W3MoSe8 (space group Imm2), -1% biaxial strain in the (001) plane
functional: DFT-LDA
remark: doubtful
me*: 0.47 mₑ

cubic TiO2 (space group Fm-3m), on the lattice of ZrO2
functional: r²SCAN
me*: 1.09 mₑ
experiment: unstrained TiO2 (anatase, I41/amd): electron mass = 1 m_e (smallest effective mass, slightly oxygen-deficient)